- MgCuSb in Cmc21: vdW-DF3-opt1 electronic density of states near the Fermi level (within about 0.4 eV) 0.168 states/eV per atom